Calculated properties

Formula; Symmetry; Theory; Formation energy [eV per atom]
IrScYLi; F-43m; DFT (r2SCAN); -0.61
CoNiNaF6; Cm; r2SCAN+U; -2.39
Zr2FeNaF11; C2/m; r2SCAN+U; -3.64
Y3Mn3ZnGa2; P-62m; DFT (r2SCAN); -0.45